First-principles data

* TiNbCu<sub>4</sub> (space group F-43m), +3% equibiaxial strain in (001): SevenNet-0 (machine-learned potential) strain energy E<sub>s</sub> 9.884 meV/atom, average in-plane normal stress (+ tensile, − compressive) 3.809 GPa
* NiAgSi<sub>4</sub> (space group P4/mmm), -1% equibiaxial strain in (001): DFT-PBEsol strain perpendicular to the (001) plane 1.435 %